At the r²SCAN+rVV10 level, a sheet of MoSeTe (space group P63mc) (2 layers) (remark: doubtful) shows an ionization energy of 5.74 eV.

According to GGA-PBE, the (11-20) facet of PtPdF6 (space group R-3) (slab thickness = 10.5 Å) has an ionization energy of 7.92 eV.